Calculated properties

| Compound | Space group | Case | Method | Remark | Directionally averaged hole effective mass (harmonic mean) [m_e] |
|---|---|---|---|---|---|
| CdFGeKO3 | P-6m2 | keeping the KSrGeO3F lattice | LAK | doubtful | 3.277 |
| C4H8N2O3 | P21 | P = 1 GPa | r2SCAN+D3(BJ) | - | 2.270 |
| C16H4Cl4N4 | P-1 | P = 0.5 GPa | r2SCAN+D3(BJ) | doubtful | 1.290 |
| Cs2Sb2Se3Te | P1 | - | DFT (r2SCAN) | - | 2.406 |